Computed values

compound  symmetry  theory  result
Al$_4$P$_3$N  No. 221  PET-OMat-S (machine-learned potential)  G$_{VRH}$ 73.27 GPa; Young's modulus E in the Hill approximation 183.1 GPa; highest Γ-point phonon frequency of the simulation cell 411.6 cm-1; Poisson's ratio from the Hill-averaged bulk and shear moduli 0.249; polycrystalline longitudinal sound velocity 8.441 km/s; aggregate shear-wave velocity V$_S$ 4.879 km/s
InB$_3$P$_2$As$_2$  No. 8  r²SCAN  G$_{VRH}$ 86.14 GPa; Young's modulus E in the Hill approximation 206.4 GPa; Poisson's ratio from the Hill-averaged bulk and shear moduli 0.198; empirical-model Hv 13.01 GPa; polycrystalline longitudinal sound velocity 6.955 km/s
Nb$_5$Ir  No. 65  PET-OMat-S (machine-learned potential)  G$_{VRH}$ 68.53 GPa; Young's modulus E in the Hill approximation 184.6 GPa; Poisson's ratio from the Hill-averaged bulk and shear moduli 0.346; polycrystalline longitudinal sound velocity 5.305 km/s; aggregate shear-wave velocity V$_S$ 2.572 km/s; Θ$_D$ (elastic) 331.2 K
HfSn3S5Se3  R3m  PBEsol  G$_{VRH}$ 23.11 GPa; Young's modulus E in the Hill approximation 57.60 GPa; second-order elastic constant C$_{11}$ 74.22 GPa; second-order elastic constant C$_{12}$ 23.02 GPa; second-order elastic constant C$_{13}$ 17.96 GPa